DFT results

Formula  Space group  System  Method  Remark  Hole effective mass (harmonic mean over directions) [mₑ]
O6Pb2SnTi  P4/mmm  -  DFT (PBEsol)  -  0.462
quartz-type GeO2  -  -2% equibiaxial strain in (10-10)  DFT (PBE)  doubtful  5.210